First-principles data

## ZnSiN2 (P21/c, No. 14)
PET-MAD-S 1.6 (machine-learned potential) results
isotropic shear modulus μ (Hill approximation): 92.29 GPa
polycrystalline Young's modulus (Hill): 236.9 GPa
relative total energy (Pna21 phase taken as zero): 93.92 meV/atom
Poisson's ratio (Hill): 0.284
aggregate compressional wave velocity VP: 8.095 km/s
S-wave velocity of the polycrystalline material: 4.449 km/s